Computed values

luzonite-type AlAs4Ga3, Fe_Ga, atomically ordered alloy, each species in equilibrium with its pure elemental phase by rev-vdW-DF2 with HSE06 band edges (remark: not checked against measurements) → formation energy with Fermi level in mid gap 1.79 eV, most stable charge with Fermi level in mid gap -1 e